{"compound": "SrCu2Se2", "space_group": "P-3m1", "system": "(11-20) surface, 8.2 Å film", "method": "HISS", "valence band maximum below the vacuum level [eV]": 4.63}
{"compound": "cobalt copper oxide (CoCuO3)", "space_group": "R-3", "system": "(11-20) slab, 7.2 Å thin film", "method": "DFT-HSE06", "remark": "doubtful", "valence band maximum below the vacuum level [eV]": 6.94}
{"compound": "copper(II) tantalate(100) surface", "space_group": "P-1", "system": "14.6 Å thin film", "method": "r2SCAN+rVV10", "remark": "not the ground state", "valence band maximum below the vacuum level [eV]": 6.26}
{"compound": "Al2GaB3N6(10-10) surface", "space_group": "P31m", "system": "4.3 Å thin film", "method": "DFT-r2SCAN", "valence band maximum below the vacuum level [eV]": 5.16}